Simulation summary

crystal	case	method	remark	result
diamond (C)	substitutional N (NC), net spin 1 μB at charge 0 and 0 μB at charge -1	HISS	such values missed their lab check	emission bandwidth at 0 K for hole capture by a center of charge -1 0.40 eV
gallium phosphide (GaP)	vanadium replacing Ga, net spin 2 μB at charge 0 and 3 μB at charge -1	DFT (r2SCAN)	such values missed their lab check	emission bandwidth at 0 K for electron capture by a center of charge 0 0.14 eV; emission bandwidth at 0 K for hole capture by a center of charge -1 0.15 eV